Calculated properties

crystal	space group	theory	calculated smallest valence-to-conduction band gap at the same k-point [eV]
orthorhombic ordered MgSb0.5P1.5	#36	DD-r2SCANH	1.970